| Formula | System | Functional | Remark | Result |
|---|---|---|---|---|
| 2-butyne adsorbed on α-cristobalite SiO2(101) with 4.9 single silanols per nm² | molecular adsorption, coverage 0.61 nm⁻² | r2SCAN+rVV10 | - | shortest nonbonded C···H distance between adsorbate C and surface H 2.12 Å |
| C2H4 on Si(111) terminated by one H atom per surface Si atom | molecular adsorption, coverage 0.87 nm⁻² | r2SCAN+rVV10 | at best metastable, as a reacted form is lower in r2SCAN+rVV10 | shortest nonbonded C···H distance between adsorbate C and surface H 2.89 Å; largest Δr(C–H) upon adsorption 0.001 Å; largest change in carbon-carbon bond length on adsorption 0.000 Å |